Simulation summary

Q: What does HSE06 ΔSCF on r²SCAN+rVV10 geometries give for a C atom (in C6H10; bonded to 2 C, and to Si of the surface) of reacted 3-hexyne (turned into C7H13 (with CH3 from the slab, on Si)) on (101)-oriented α-cristobalite SiO$_{2}$ with surface concentrations of 2.4 × 10¹⁴ OSi(CH3)3/cm² and 2.4 × 10¹⁴ OH/cm² (coverage 0.61 per nm²) (remark: not checked against measurements; one of several forms of this termination; other products may be lower)?
A: The core-level C 1s binding-energy shift (relative to C bonded to 2 C in gaseous hexyne) is -1.62 eV.

Q: What does RPBE ΔSCF on r²SCAN+rVV10 geometries give for a C atom (bonded to 2 H and 2 C; 1.9 Å above the adsorbate-free surface's top heavy atom) of intact adsorbed butanal on Ru(0001)-p(2×2)-O (θ = 1/4, hcp sites) (coverage 0.99 per nm²) (remark: not checked against measurements)?
A: The core-level C 1s binding-energy shift (relative to C bonded to 2 H and 2 C in gaseous butanal, 1.50 and 1.52 Å from its heavy neighbours, after adding the adsorbate-free surface's work function) is -1.74 eV.

Q: What does HSE06 ΔSCF on r²SCAN+rVV10 geometries give for a C atom (bonded to 3 H and Ga; C-Ga 1.99 Å; one of 2 alike) of intact adsorbed GaMe3 on hydroxylated m-HfO$_{2}$($\bar{1}$11) with terminal and bridging OH coverages of 2.3 and 2.3 nm⁻² (coverage 0.76 per nm²) (remark: not checked against measurements)?
A: The chemical shift ΔE$_{b}$ of the C 1s core level relative to C with 3 H and one Ga as bonded neighbours in an isolated Ga(CH3)3 molecule is -1.23 eV.

Task: estimate the PBEsol ΔSCF on r²SCAN+rVV10 geometries result for a C atom (in C2H5; bonded to 2 H and C, and to 3 Mo of the surface; one of 2 alike) of the adsorbed product of the step ZnEt* → Zn* + Et* (earlier: ZnEt2 dissociates at its bond to Et) on clean Mo(110) (coverage 0.89 per nm²) (remark: not checked against measurements; the product may have lower forms).
Answer: C 1s CLS (reference: C bonded to 3 H and C in gas-phase Et2Zn, work function φ of the adsorbate-free surface added) -0.93 eV

Q: What does r²SCAN ΔSCF on r²SCAN+rVV10 geometries give for a C atom (in C5H9O2; bonded to H, O and 2 C) of reacted acetylacetone (enol) (turned into C5H9O2 (with H from the slab, on Si)) on H–Si(111) (one Si–H bond per top-layer atom) (coverage 0.87 per nm²) (remark: not checked against measurements; other products may be lower)?
A: The C 1s CLS (ref. C in gas-phase acacH, bonded to O and 2 C, heavy-neighbour distances 1.25, 1.43 and 1.50 Å) is -1.80 eV, the initial-state part of the C 1s shift (relative to C bonded to O and 2 C in gaseous Hacac, 1.25, 1.43 and 1.50 Å from its heavy neighbours) is -0.28 eV and the final-state (screening) part of the C 1s shift (relative to C bonded to O and 2 C in gaseous Hacac, 1.25, 1.43 and 1.50 Å from its heavy neighbours) is -1.52 eV.

Task: estimate the PBEsol ΔSCF on r²SCAN+rVV10 geometries result for a C atom (bonded to 3 H and C; 3.7 Å above the adsorbate-free surface's top heavy atom) of intact adsorbed Ru(EtCp)2 on Ir(111)-(2×2) with 0.25 ML of O in fcc sites (coverage 0.98 per nm²) (remark: not checked against measurements; partly dissociated, with a bond stretched by over 18%; the hole is probably overscreened in this small cell).
Answer: core-level C 1s binding-energy shift (relative to C bonded to 3 H and C in gaseous Ru(EtCp)2, after adding the adsorbate-free surface's work function) 0.79 eV